Simulation summary

| Crystal | System | Method | Remark | Binding energy per atom against isolated adatoms (positive if bound) [eV] | Energy per atom relative to the bulk metal [eV] | Binding energy per atom against free atoms (positive if bound) [eV] | Energy to split into adsorbed clusters of 2 and 2 atoms [eV] |
|---|---|---|---|---|---|---|---|
| supported Nb_4 on the bare CoSi2(111) surface terminated by the Si-Co-Si trilayer | most stable structure located, not reacted with the substrate | RPBE | the same calculation in r2SCAN+rVV10 missed its lab check; rests on an intact structure that is metastable against reacting with the surface; the flat form isn't level | -0.84 | 0.39 | 6.00 | 0.82 |